Crystal & Symmetry & Method & Highest phonon energy ħω_max [meV] \\
\hline
NaAg2 & Fd-3m & r²SCAN & 26 \\
MoCo2B4 & Immm & r²SCAN & 100 \\
BaSn3 & No. 194 & PBEsol + SOC & 17 \\
TaW3 & No. 10 & PBEsol + SOC & 28 \\